Computed values

Calculations on PtSeS on WS2 with r2SCAN+rVV10 with HSE06 band edges yield a conduction-band edge of PtSeS above that of WS₂ of -0.771 eV.